DFT results

crystal  space group  method  volume [Å³ per atom]
Sc6(CN2)3N4  R-3m  DFT-r2SCAN  12.0